HSE06 gives HgMg3S3Te [R3m, no. 160] (remark: doubtful: it includes the strain energy of another functional's geometry) an energy of formation of -1.14 eV per atom.
r²SCAN predicts that strontium fluorotitanate (SrTiF6) [Fm-3m, no. 225] has an energy of formation of -3.93 eV per atom.
r²SCAN gives Bi2STeSe [P2/m, no. 10] (remark: doubtful: it includes the strain energy of another functional's geometry) an energy of formation of -0.38 eV per atom.
vdW-DF2 gives SnSiO4 [Cmmm, no. 65] (remark: doubtful: it includes the strain energy of another functional's geometry) an energy of formation of -1.88 eV per atom.
PBEsol predicts that Ta2MoWC3 [R3m] has an energy of formation of -0.27 eV per atom.
HSE06 predicts that iridium diboride (IrB2) [Pmmn, no. 59] (remark: doubtful: it includes the strain energy of another functional's geometry) has an energy of formation of -0.15 eV per atom.
MACE-MPA-0 (machine-learned potential) predicts that InAl2BP4 [R3m] has an energy of formation of -0.20 eV per atom.
RPA@r2SCAN predicts that Rb2PdH2 [I4/mmm, no. 139] has an energy of formation of -0.28 eV per atom.
AM05 gives La2In3Ge [Pmm2, no. 25] an energy of formation of -0.55 eV per atom.
r²SCAN predicts that SrMgNBr [R-3m, no. 166] has an energy of formation of -1.29 eV per atom.
mBEEF gives BaAu2GaGe [I-4m2, no. 119] an energy of formation of -0.67 eV per atom.
r2SCAN-L gives MgZn2Te3 [Cmc2_1, no. 36] (remark: doubtful: it includes the strain energy of another functional's geometry) an energy of formation of -0.68 eV per atom.
r2SCAN+D3(BJ) predicts that Cd2HgS2Se [P1, no. 1] has an energy of formation of -0.57 eV per atom.
PET-MAD-S 1.6 (machine-learned potential) predicts that TaRh5 [P-62m, no. 189] has an energy of formation of -0.36 eV per atom.
PET-OMat-S (machine-learned potential) predicts that HgMg3S2Se2 [Pmm2, no. 25] has an energy of formation of -1.03 eV per atom.
PBEsol gives Mg4Sn3GeSb8 [P1, no. 1] an energy of formation of -0.07 eV per atom.
PET-OMat-S (machine-learned potential) gives WNb [P21/m] an energy of formation of -0.03 eV per atom.
r²SCAN predicts that Mg2Ni4AsP3 [Amm2, no. 38] has an energy of formation of -0.52 eV per atom.
LDA gives Sc8LiMg3 [Cm, no. 8] (remark: doubtful: it includes the strain energy of another functional's geometry) an energy of formation of 0.04 eV per atom.
PET-OMat-S (machine-learned potential) predicts that LaIr3B2 [P6/mmm, no. 191] has an energy of formation of -0.65 eV per atom.
r²SCAN predicts that Ge5SSe4 [C2/m] has an energy of formation of -0.14 eV per atom.
HSE06 gives TaNi2Cu [I4/mmm, no. 139] an energy of formation of -0.15 eV per atom.
r²SCAN gives Zr2Zn [P6_3/mmc, no. 194] an energy of formation of -0.15 eV per atom.
r²SCAN predicts that Na3Au3H4F2 [Cm, no. 8] has an energy of formation of -0.85 eV per atom.